| formula | case | method | remark | log10 of the uptake rate ratio, TiN(100) versus Si3N4, 150 °C |
|---|---|---|---|---|
| bare TiN(100) versus amorphous Si3N4 with 4.3 NH2 and 4.3 NH per nm² | initial uptake of bis(ethylcyclopentadienyl)ruthenium after the inhibitor chlorotrimethylsilane (100 Pa; a layer with a one-molecule gap in each cell wherever it stays), precursor at 10 Pa | transition-state theory on optB88-vdW//r2SCAN+rVV10 (no better than guessing on published processes) | r2SCAN+rVV10 missed its lab check on sticking probabilities; first steps on ideal surfaces, not a film's selectivity; one patch of a glass that a learned potential made; the slab has a lower form; this approach missed its lab check on selectivity | 20.4 |